We ran RPBE//r2SCAN+rVV10 on the removal of one surface atom as SiI4(g) on Si(111), with one H on each top Si atom, after replacing 5.2 H per nm² by I (1.15 nm² cell) (remark: not checked against measurements; an upper bound) and found that its ΔE_removal at the most favorable site found, with any ligands drawn from the surface is 4.57 eV.